Simulation summary

According to LAK on r2SCAN geometries, an In atom (bonded to 5 O; to 6 O without the defect; 2.48 Å from the defect) at an O vacancy (charge +2; the missing O was bonded to 1 In, 1 Ga and 1 Zn; nearest metals Zn at 2.0 Å, Ga at 2.3 Å, In at 2.5 Å, Ga at 3.1 Å and Ga at 3.3 Å) in glassy InGaZnO4 (remark: such values missed their lab check, which had only other elements; a learned potential made the glass) has a ¹¹⁵In quadrupolar coupling constant C_Q of 331 MHz.